Formula & Case & Method & Remark & Result \\
\hline
CHCCH on Si-precovered (16.1 nm⁻²), Si-terminated CoSi₂(111) & 1.12 nm² surface supercell & rev-vdW-DF2 & this method missed its lab check on clean surfaces & E_f (vs. CH₄(g), H₂(g)) 4.46 eV; change in E_ads with respect to the pristine surface (positive = less strongly bound) 0.22 eV \\
near-interface oxygen vacancy in a-SiO₂/a-InGaZnO₄, structural model 2 & z = 4.4 Å into a-SiO₂ (z = 0 at interface 1), bonding neighbors: 2 Si, EF = 0 at the a-InGaZnO₄ VBM, O₂ molecules as chemical potential reference & HISS & one site in one model; a nearby site is lower; a lower state of another sort isn't counted; not converged with the cell's size; not checked against measurements & defect formation energy in charge state +2 1.49 eV \\
AlCl3I adsorbed on Al-terminated γ-TiAl(110) & - & rev-vdW-DF2 & this method missed its lab check; some starts fell apart, so it may be short-lived & ΔE_form (ref. Al(s), HCl(g), HI(g), H₂(g)) -5.83 eV \\
F interstitial in amorphous In₂O₃ & fluoride site in the -1 state, F bound to 2 In (2.11, 2.28 Å), EF at the CB edge, ref. ½F₂ & HISS & a learned potential made the glass; not checked against measurements; one site in one model & formation energy in charge state -1 -2.95 eV \\
Al(C2H5)2Cp adsorbed on Al-terminated Al3Ti(110) & - & r²SCAN+rVV10//rev-vdW-DF2 & the same calculation in rev-vdW-DF2 missed its lab check & formation energy (against Al(C2H5)2Cp(g)) -1.12 eV; formation energy referenced to solid Al and gas-phase CH₄ and H₂ 8.54 eV \\
Mo(N(CH3)2) adsorbed on Mo/Si-terminated tetragonal MoSi2(110) & - & r²SCAN+rVV10//rev-vdW-DF2 & the same calculation in rev-vdW-DF2 missed its lab check & ΔE_form (ref. Mo(s), CH₄(g), NH₃(g), H₂(g)) 2.64 eV \\
a-HfO₂/a-In₃GaZn₂O₈ interface with a nearby oxygen vacancy & mixed Hf/Zn coordination (2 Hf, 1 Zn), 1.1 Å inside a-HfO₂ from interface 1, EF at the top of the a-In₃GaZn₂O₈ valence band, μ set by molecular O₂ & r2SCAN & one site in one model; a lower structure may be missing; not checked against measurements & defect formation energy in charge state +2 0.90 eV \\
the Mo adatom on bcc Mo(110) & ideal cut & r2SCAN & not checked against measurements & E^f with respect to bulk 1.19 eV \\
O-site N in amorphous In-Ga mixed oxide ([In]:[Ga] = 3:1) & mean over sites, Fermi level at the conduction band minimum, against ½N₂ and ½O₂ & HSE06 (relaxed in HSE06) & a learned potential made the glass; not checked against measurements, and a related check on crystals missed & formation energy in charge state +1 5.06 eV; formation energy in charge state 0 4.76 eV; formation energy in charge state -1 4.05 eV \\
a-Al₂O₃/a-InGa₃Zn₂O₈ interface with a nearby oxygen vacancy & z = 0.7 Å into a-Al₂O₃ (z = 0 at interface 1), bonding neighbors: 3 Al, EF = 0 at the a-InGa₃Zn₂O₈ VBM, O₂ molecules as chemical potential reference & HISS & one site in one model; not checked against measurements & defect formation energy in charge state +1 2.88 eV; defect formation energy in charge state 0 6.96 eV \\
CF3C(O)O adsorbed on Cu(111) & - & optB88-vdW//rev-vdW-DF2 & the same calculation in rev-vdW-DF2 missed its lab check & formation energy relative to H₂O(g), CH₄(g), HF(g) and H₂(g) 3.70 eV \\
F_O in amorphous In-Ga-Zn-O (In:Ga:Zn = 5:1:6) & O site, d(In–O) = 2.14, 2.20, 2.21 Å in the defect-free cell, EF = E_CBM, chemical potentials from ½F₂ and ½O₂ & HISS & a learned potential made the glass; not checked against measurements; one site in one model & formation energy in charge state +1 -1.47 eV \\